Simulation summary

layered hexagonal (held flat) AlN with Mg on 16.7% of the cation sites and Zr on 16.7% of the cation sites, clamped to the wurtzite phase's (0001) plane at -3% biaxial strain, one quasi-random Al32Mg8Zr8N48 cell
functional: r2SCAN meta-GGA
remark: the same calculation in HSE06 missed its lab check
theoretical band gap (counting any defect levels): 1.44 eV

bilayer of GaSe-type GaInS2 (S-Ga-In-S from the bottom) on GaSe in AbbA AbbA stacking, sites lettered from the bottom, anions in capitals, strained to a common lattice
functional: optB86b-vdW
remark: not checked against measurements; sensitive to the choice of valence shells
energy relative to AbbA BccB stacking: 74.64 meV per unit cell
interlayer spacing between the facing atomic planes: 3.794 Å

4H-silicon carbide, O–Sc complex (OC–ScSi), on the hexagonal site of C and the quasi-cubic site of Si, net spin 0 μB at charge +1 and 1 μB at charge 0
functional: HSE06 hybrid DFT
remark: the carrier changes its orbital on the way; such barriers missed their lab check, and real ones can be far lower
classical capture barrier from the configuration-coordinate curves (hole capture at charge 0): 1.26 eV

step HI* + F* → HF* + I* on Mo(110) with a preadsorbed F coverage of 10.7 nm⁻², 1.12 nm² cell
functional: rev-vdW-DF2
remark: this method missed its lab check on clean surfaces' barriers; an adsorbed state may be short-lived; the layer rearranges into a higher form than its reference, and a lower one may exist; the layer has a lower arrangement that the search missed
activation barrier from the separately adsorbed reactants: 0.23 eV
reverse activation barrier from the separately adsorbed products: 1.28 eV

diamond cubic silicon [Fd-3m], Ge–Cl complex (Ge_{Si}–Cl_{i}), net spin 0 μB at charge +1 and 1 μB at charge 0
functional: DD-r2SCAN
remark: the pair isn't bound at some charges; from an extrapolated curve; such values missed their lab check
relaxation energy (charge 0, from the geometry of charge +1): 0.06 eV
Huang Rhys factor (charge 0, from the geometry of charge +1): 4.7

diamond (carbon), Ni on a lattice site (NiC), charge -1, spin 3/2, about Td symmetry, nucleus: Ni with 4 C at 1.77 Å, part of the defect and with the most spin
functional: DD-PBE0 on HSE06 geometries
remark: not checked against measurements
quadrupole coupling eQVzz/h of ⁶¹Ni: 0.00 MHz

reaction Ni(Me-amd)2* → Ni(CH3NC(CH3)NCH2)(Me-amd)* + H* on Al/Ni-terminated NiAl(110) precovered with 21.9 Ni per nm², 1.64 nm² cell, Me-amd: N,N'-dimethylacetamidinate
functional: optB88-vdW//rev-vdW-DF2
remark: the same calculation in rev-vdW-DF2 missed its lab check on clean surfaces' barriers; the program warned about an electronic state
energy of the transition state relative to the gas-phase reactant: -3.32 eV

amorphous In2O3, In atom (bonded to 6 O; 3.35 Å from the defect) at an O vacancy holding two H (charge 0; as two H on metals; the missing O was bonded to 3 In; nearest metals In at 2.2 Å, In at 2.3 Å, In at 2.4 Å, In at 3.2 Å and In at 3.2 Å)
functional: r2SCAN meta-GGA
remark: such values missed their lab check, which had only other elements; a learned potential made the glass
quadrupole coupling C_Q of ¹¹⁵In: -144 MHz
field-gradient asymmetry η: 0.62

hexagonal La2O3 [P-3m1], Zr on La's site next to interstitial O, in its lowest form at each charge
functional: r2SCAN meta-GGA
remark: one charge would lose its carrier to a band; not checked against measurements
transition level above valence band (+2/+1): -0.04 eV
pressure coefficient of the transition level's height above the valence band (+2/+1): -15 meV/GPa
pressure coefficient of the transition level's depth below the conduction band (+2/+1): 17 meV/GPa

hafnium oxide [Pca2_1], F–N complex (FO–NO), charge +1, spin 1/2, on the O site with 3 Hf at a mean 2.10 Å and the O site with 3 Hf at a mean 2.10 Å, about C1 symmetry, nucleus: O with 4 Hf at 2.12 to 2.24 Å, 2.79 Å from the atom with the most spin
functional: PBEsol on HSE06 geometries
remark: the electron may be partly the host's own
isotropic ¹⁷O hyperfine coupling a: -7.37 MHz
axial ¹⁷O hyperfine coupling b (A∥ = a + 2b): -4.56 MHz
quadrupole coupling eQVzz/h of ¹⁷O: -1.54 MHz
net spin on the atom (in its Voronoi cell): 0.028 electrons

Ru(0001) (clean surface), ordered monolayer of the carboxylic acid C12H22O2 (R-COOH → RCOO* + ½ H2, R = undec-10-enyl), 5.29 molecules per nm², 1 per cell
functional: rev-vdW-DF2
remark: this kind of calculation missed its lab check
monolayer thickness (from the uncoated surface's top atom to the molecules', not counting H): 16.4 Å

non-crystalline In–Ga–Zn oxide with [In]:[Ga]:[Zn] = 1:4:1, O atom (bonded to 1 In and 2 Ga; to 2 In and 2 Ga without the defect; 2.84 Å from the defect) at interstitial H (charge -1; as a hydroxyl; nearest metals Ga at 2.4 Å, Ga at 2.5 Å, In at 2.5 Å, Ga at 3.3 Å and Ga at 3.5 Å)
functional: r2SCAN meta-GGA
remark: such values missed their lab check; a learned potential made the glass; the structure isn't a minimum in HSE06; metals trap two of the electrons, and in HSE06 such forms are almost never as stable as charge +1; includes a lasting rearrangement of the glass
quadrupole coupling C_Q of ¹⁷O: 6.16 MHz
field-gradient asymmetry η: 0.14

amorphous ZrSiO4, reaction Zr-O + NH3 → Zr-NH2 + H-O of one molecule with one Zr-O bond, at one 1.98 Å bond picked for a low transition state, with the attacked Zr bonded to 6 O, and the leaving O to 2 Zr at an angle of 103° to the bond
functional: r2SCAN+rVV10
remark: barely checked against measurements; a learned potential made the glass; other bonds change too; probably about 0.2 eV too low, to judge by coupled cluster on molecules; the search is unsure in glasses with a metal; the attacked bond doesn't fully break
transition-state energy (relative to the free gas and the empty glass): 0.04 eV
activation barrier (from the molecule's lowest state beside the bond): 1.28 eV

(0001)-oriented α-Al2O3 with its surface hydroxylated to 15.3 bridging OH per nm², Ti atom (bonded to 4 O, and to O of the surface) of intact adsorbed Ti(OMe)4, coverage 0.73 per nm²
functional: r2SCAN ΔSCF on r2SCAN+rVV10 geometries
remark: not checked against measurements; less sure, as electrons probably drifted into a level that the hole pulls down; less sure for a transition metal in a compound
core-level Ti 2p3/2 binding-energy shift (relative to Ti bonded to 4 O in gaseous Ti(OMe)4): -0.55 eV
final-state (screening) part of the Ti 2p3/2 shift (relative to Ti bonded to 4 O in gaseous Ti(OMe)4): -1.10 eV

a C vacancy near the interface of SiO2 on the polar faces of 4H-SiC (model 3), 1.2 Å into the 4H-SiC from interface 1, the Si face, (0001), of 4H-SiC against SiO2, at a site bonded to 4 Si
functional: HSE06 hybrid DFT
remark: one site in one model; not converged with the cell's size; this method missed its lab check
transition level above valence band of 4H-SiC (-1/-2): 2.87 eV
transition level below conduction band of 4H-SiC (-1/-2): 0.26 eV
transition level above valence band of amorphous SiO2 (-1/-2): 5.38 eV
transition level below conduction band of amorphous SiO2 (-1/-2): 2.09 eV

sphalerite-type cadmium telluride, Na–vacancy complex (NaCd–VTe), charge +1, atom: Te with 3 Cd at 2.79 to 2.81 Å and 1 Na at 2.95 Å, 3.0 Å from the defect
functional: r2SCAN meta-GGA
Bader charge of Te (ground state): -0.74 e
change in the Bader charge of Te (from the perfect crystal): -0.13 e